We ran r²SCAN on a (010)-oriented PbCd3Se2Te2 surface (Amm2) (15.1-Å-thick slab) and found that its E_vac − E_VBM is 5.39 eV.

We ran vdW-DF3-opt2 on Pd3Cu13 (Amm2) and found that its density of states within about 0.4 eV of the Fermi energy is 0.310 states/eV per atom.

When the (100) surface of NaBaAgSnSe4 (I-4) (14.8 Å film) is calculated with N12-SX, the E_vac − E_VBM is 5.82 eV.

We ran GGA-PBEsol on a neutral Ag vacancy in Cs2AgF5 (P4/mmm) (32-atom cell) (remark: doubtful: the cell isn't fully relaxed) and found that its calculated occupied-unoccupied gap is 0.000 eV.

We ran GGA-PBEsol on a (010)-oriented Ge3SSeTe surface (Cm) (7.9-Å-thick slab) and found that its mean nearest-neighbor separation is 2.543 Å, its slab thickness between the outermost nuclei is 6.366 Å and its minimum atomic pair distance r_min is 2.410 Å.

When Ti8PdSi2Sb4 (C2) is calculated with HSE, the density of states within about 0.4 eV of the Fermi energy is 0.607 states/eV per atom.

When TiRuRhZn (F-43m) is calculated with r²SCAN, the calculated energy gap is 0.00 eV.

We ran DD-RSH-CAM on Bi4Sb2Se3Te6 (P3m1) and found that its calculated largest gap near EF is 0.512 eV and its calculated occupied-unoccupied gap is 0.512 eV.

We ran HSE on vanadium substituting for zirconium in BaZrO3 (I4/mcm) (on 1 of 8 sublattice sites) and found that its calculated occupied-unoccupied gap is 3.071 eV, its total spin moment ms of the cell is 1 μB and its maximum local spin moment is 0.850 μB.

We ran WC on a (10-11)-oriented Ti4Mo3 surface (R-3m) (11.3-Å-thick slab) and found that its density of states within about 0.2 eV of the Fermi energy is 1.534 states/eV per atom.

We ran HSE on a (110)-oriented Y3Ag8 surface (C2/m) (7.6-Å-thick slab) (remark: doubtful: the cells may differ in a second way, such as a distortion that only some of them made, so their differences needn't come from the stated change) and found that its density of states within about 0.2 eV of the Fermi energy is 0.488 states/eV per atom.

We ran LDA on a (11-20)-oriented ScInSe2 surface (R-3m) (5.8-Å-thick slab) and found that its E_vac − E_VBM is 4.53 eV.

When Sr4Ag6AlGaSn8 (I-42m) is calculated with r²SCAN, the density is 6.701 g/cm3, the mean nearest-neighbor separation is 2.915 Å, the cell length a is 6.439 Å, the lattice parameter c is 24.44 Å, the average bond length from Al to its 4 closest atoms is 2.805 Å and the average bond length from Ga to its 4 closest atoms is 2.812 Å.

When a neutral yttrium vacancy (VY) (site 4 of 4) in Y5Ga3 (C2/m) (periodic cell with 32 atoms) is calculated with r²SCAN, the avg. 1NN radial relaxation around the defect (+ outward, − inward) is 0.169 Å and the largest displacement of a host atom is 0.425 Å.

We ran r²SCAN+rVV10 on niobium substituting for molybdenum (NbMo) in La2MoO6 (P2_1/c) (on 1 of 4 sublattice sites) and found that its total spin moment ms of the cell is 1 μB and its maximum local spin moment is 0.256 μB.

We ran rev-vdW-DF2 on the (11-20) surface of Ti4GaSn (P-6m2) (9.2 Å film) (remark: doubtful: it includes the strain energy of another functional's geometry) and found that its E_surf is 1.63 J/m².

We ran GGA-PBEsol on Al5Ga3N4P4 (P1) (remark: doubtful: it relaxed to a cell whose proportions differ from the given one's by over 8%) and found that its volume per atom is 15.0 Å³/atom.

We ran HSE on a (010)-oriented WNiAl surface (Cmmm) (14.7-Å-thick slab) and found that its density of states within about 0.2 eV of the Fermi energy is 0.541 states/eV per atom.

When Ba2SrCaSe2S2 (P2/m) is calculated with r²SCAN-L, the calculated energy gap is 2.32 eV.

When the (010) surface of TiRu3P2 (Pmc21) (20.4 Å film) is calculated with r²SCAN, the work function φ is 3.99 eV.

When a (100)-oriented Mg2CdZn2S5 surface (I-4m2) (3.9-Å-thick slab) is calculated with GGA-PBEsol, the E_vac − E_VBM is 6.14 eV.

We ran PET-OMat-S (machine-learned potential) on CdZn4S3Se2 (I-4m2) and found that its VRH shear modulus G is 26.53 GPa, its Hill-averaged Young's modulus is 69.42 GPa, its second-order elastic constant C11 is 102.3 GPa, its second-order elastic constant C12 is 28.40 GPa, its second-order elastic constant C13 is 49.55 GPa and its second-order elastic constant C33 is 84.17 GPa.

When PtInF6 (C2/m) is calculated with rVV10 (remark: without LO-TO splitting), the highest phonon wavenumber at q = 0 (without LO–TO splitting) is 496 cm⁻¹.

We ran HSE on potassium substituting for barium (KBa) in BaPtBi3 (P1) (on 1 of 6 sublattice sites) and found that its substitution energy is 1.49 eV.